DFT results

| Formula | Space group | System | Functional | Remark | Calculated energy gap [eV] | experimental value |
|---|---|---|---|---|---|---|
| ordered Ga0.5Al0.5Sb | P3m1 | uniaxial strain ε = +1% along [0001] | DFT-PBEsol | - | 0.2 | - |
| ordered Zr0.5Hf1.5AlC | P3m1 | lattice fixed to that of ZrNb3Al2C2 | DFT (LDA) | - | 0.0 | - |
| Ga4C3 | R-3m | +1.6% biaxial (0001) strain at constant perpendicular cell length | DFT-HSE06 | - | 1.1 | - |
| C2BiO3 | C2/m | -1.6% biaxial strain in the (100) plane | TPSSh | - | 3.2 | - |
| WNi2Au | P4/mmm | - | r²SCAN+rVV10 | - | 0.0 | - |
| BeHg3Te2S2 | Cmm2 | - | HISS+SOC | - | 1.2 | - |
| LaPdCuZn | R3m | - | DFT-r2SCAN | - | 0.0 | - |
| CuF3 | R-3c | +1.2% biaxial strain in the (10-10) plane | PBEsol+U | - | 0.0 | - |
| Mg3Ti2Ru | P4/mmm | lattice fixed to that of Mg3Sc2Ru | DFT-HSE06 | - | 0.0 | - |
| TlHfS2Cl | P2_1/m | uniaxial strain ε = +3% along [010] | HISS | - | 2.6 | - |
| ordered Hg0.5Zn0.5Te | P-4m2 | (001) biaxial strain, ε = -1.5% | GW (G₀W₀@r²SCAN) | - | 0.8 | - |
| Ga2Se2Te | I4_1md | uniaxial strain ε = +1% along [001] | AM05 | - | 1.7 | - |
| HP-bismuth oxide | - | - | r²SCANh+SOC | - | 2.7 | Bi2O3 (P21/c): band gap = 2.8 eV (approximate) |
| Ta3AlC2 MAX phase | - | uniaxial strain ε = +1.5% along [0001] | DFT-r2SCAN | - | 0.0 | - |
| BaZnO2 | Cmcm | - | r²SCAN+D3(BJ) | - | 2.9 | - |
| Si2CGe | P-4m2 | at 5 GPa | vdW-DF-cx | - | 0.0 | - |
| BaCa2As2 | P-3m1 | - | DFT-HSE06 | - | 2.1 | - |
| Ti5CuAl4 | P4/mmm | - | DFT-PBEsol | - | 0.0 | - |
| Sc2S3 | C2/m | - | DFT-r2SCAN | - | 1.4 | Sc2S3 (Fddd): band gap = 2.8 eV |
| ordered K0.5Li1.5O | Pn-3m | - | GW (G₀W₀@r²SCAN) | - | 4.3 | - |
| CrCoPt2 | P4/mmm | - | DFT-HSE06 | doubtful: the cell isn't fully relaxed | 0.0 | - |
| ordered MoS0.75Se0.25Te | P3m1 | - | r²SCAN+rVV10 | - | 0.0 | - |
| magnesium oxide | F-43m | - | GW (G₀W₀@r²SCAN) | - | 6.1 | MgO (Fm-3m): band gap = 7.7 eV (approximate) |
| ordered NbAs0.25P0.75 | Pmm2 | (001) biaxial strain, ε = -1.5% | MS-PBEl | - | 0.0 | - |